Computed values

| Crystal | Space group | Functional | Lowest ω<sub>opt</sub>(Γ) (< 0 if imaginary) [cm-1] |
|---|---|---|---|
| TaVCSi | R3m | PET-OMat-S (machine-learned potential) | 137.5 |